DFT results

When ZrO2 in space group Pca2₁ (No. 29) ((001)-oriented film under -1% epitaxial (biaxial) strain, coherent switching by the shift-across (SA) path through Pbcm) is calculated with r2SCAN meta-GGA (remark: the same calculation in r2SCAN+rVV10 missed its lab check; real films switch at far lower fields), the homogeneous-switching coercive field from the path's steepest slope, forward is 14.8 MV/cm and the Ec (intrinsic, max. path slope, backward) is 14.8 MV/cm.